Calculated properties

According to WC, uranous-uranic oxide [#65] has a net magnetization of 0.18 μB/atom.
According to SevenNet-l3i5 (machine-learned potential), YPt2NiGa4 [R-3m] has a bulk elastic modulus of 120 GPa.
At the vdW-DF2 level, V2CoGa [#71] (strained +1.12% in shear between [001] and [010]) shows a calculated band-gap energy of 0.00 eV.
According to DFT (LDA), RbAlPH [#186] has an average electron effective mass of 0.43 m0.
According to PET-MAD-S 1.6 (machine-learned potential), HgZn3S2Se2 [#25] has an average volume per atom of 22.7 Å³/atom.
At the PET-OMat-S (machine-learned potential) level, Cd6S5Se [#157] shows an arithmetic mean of the Voigt and Reuss shear moduli of 16.80 GPa, a VRH-averaged elastic modulus E of 45.45 GPa, a second-order elastic constant C11 of 74.77 GPa, a second-order elastic constant C12 of 42.83 GPa, a second-order elastic constant C13 of 35.88 GPa and a second-order elastic constant C33 of 83.17 GPa.
At the DFT (r2SCAN) level, CuBiTe [#15] shows a θD from elastic constants of 154.0 K.
According to hybrid DFT (HSE06), FeCoSi [#62] has a calculated band-gap energy of 0.00 eV.
At the DFT (r2SCAN) level, LuAgSe2 [#113] shows a θD from elastic constants of 231.2 K.
At the AM05 level, Lu2Al3P3S3 [#25] (remark: doubtful: it includes the strain energy of another functional's geometry) shows a ΔEf of -0.97 eV per atom.
According to PBEsol+D3(BJ), a sheet of Au3Ga3Se4Te2 has a near-Fermi-level density of states (DOS, window half-width ≈ 0.2 eV) of 0.271 states/eV per atom.
According to PET-OMAD-S (machine-learned potential), Zn3SSe2 [#156] has a ΔEf of -0.71 eV per atom.
At the DFT (PBEsol) level, CrAg5 [#65] shows a net magnetization of 0.72 μB/atom.
At the B3LYP level, MgHg2ZnTe4 [#25] shows a calculated band-gap energy of 1.40 eV.
According to DFT (r2SCAN), HgZnSeTe [#160] has an average volume per atom of 29.0 Å³/atom.
According to hybrid DFT (HSE06), BaLuO6I [#149] has an average electron effective mass of 0.58 m0.
According to PET-OMat-S (machine-learned potential), FeAlSi2 [#63] has an arithmetic mean of the Voigt and Reuss shear moduli of 82.36 GPa, a VRH-averaged elastic modulus E of 208.8 GPa, a Poisson's ratio (Voigt–Reuss–Hill average) of 0.267, a longitudinal acoustic velocity (polycrystalline average) of 7.660 km s⁻¹, a shear sound speed (polycrystalline) of 4.316 km s⁻¹ and a θD from elastic constants of 607.2 K.
According to HSE06+D3(BJ), C4H12Ge [#62] (in the C4H12Si lattice) has an average electron effective mass of 0.55 m0.
According to DFT (r2SCAN), Zn4Cu3 [#139] has an average volume per atom of 12.7 Å³/atom.
At the hybrid DFT (HSE06) level, SrZnSSe [R3m] shows an average volume per atom of 22.9 Å³/atom.
According to DFT (PBEsol), CaPb2Te3 [#71] (uniaxially strained by -1% along [010]) has an average electron effective mass of 0.15 m0.
According to hybrid DFT (HSE06), RhSbS [Pmn21] (+1.5% uniaxial strain along [100], other dimensions held) has a calculated band-gap energy of 0.63 eV.
At the DFT (r2SCAN) level, LiNbO3-type lithium metatantalate (strained +1.12% in shear between [0001] and [11-20]) shows an average electron effective mass of 1.03 m0.
According to rVV10, C2H6Zn [#14] (under an applied pressure of 2 GPa) (remark: doubtful) has a harmonic mean of the directional hole effective masses of 1.923 m0.